DFT results

formula; symmetry; theory; CdS–CdTe mixing energy (F4̄3m endmembers as reference) [meV atom⁻¹]
Cd2TeS; P-4m2; Stillinger-Weber (force field); 37.15